Computed values

* LaCrS3(001) (#62), 19.4 Å thick: SevenNet-l3i5 (machine-learned potential) surface energy 0.70 J/m2
* Ba4As2O(100) (#107), 10.1 Å thick: PBEsol surface energy 0.45 J/m2
* SrAg2Bi2 (P4/nmm), (100) surface, 4.7 Å film: PBEsol surface energy 0.55 J/m2
* Ca4IrZn(001) (#15), 8.2 Å thick: PBEsol surface energy 0.82 J/m2
* Co2Ni3As2(010) (#72), 11.0 Å thick: PET-OMat-S (machine-learned potential) surface energy 1.93 J/m2
* CaPdNiP2(100) (#119), 6.0 Å thick: HISS (remark: doubtful: it includes the strain energy of another functional's geometry) surface energy 1.10 J/m2
* YbMgGe(100) (#62), 14.4 Å thick: SevenNet-l3i5 (machine-learned potential) surface energy 0.67 J/m2
* LaTaGe(100) (#129), 6.1 Å thick: HSEsol (remark: doubtful: it includes the strain energy of another functional's geometry) surface energy 1.80 J/m2
* Y2SSeH2(11-20) (#164), 9.4 Å thick: SG4 (remark: doubtful: it includes the strain energy of another functional's geometry) surface energy 1.18 J/m2
* BeCdSSe(11-20) (#156), 5.7 Å thick: PBEsol+D3(BJ) (remark: doubtful: it includes the strain energy of another functional's geometry) surface energy 0.59 J/m2
* TaNiGe(010) (#62), 3.7 Å thick: r2SCAN surface energy 2.07 J/m2
* HgBiAs (P3m1), (11-20) surface, 10.2 Å film: PET-OMat-S (machine-learned potential) surface energy 0.22 J/m2